Simulation summary

## surface reaction MoOI3(a) → MoOI2(a) + I(a) on the Si termination of hexagonal MoSi2(10-11)
harmonic transition-state theory on optB88-vdW//rev-vdW-DF2 results
remark: the same calculation in rev-vdW-DF2 missed its lab check on barriers; the surface itself rearranges
log₁₀ of the forward rate constant k_f (s⁻¹) at 200 °C: 12.3
log₁₀ of the forward rate constant k_f (s⁻¹) at 300 °C: 12.3
log₁₀ of the forward rate constant k_f (s⁻¹) at 400 °C: 12.3
log10 of the site-normalized backward rate constant in s⁻¹ at unit coverages, 300 °C: 4.8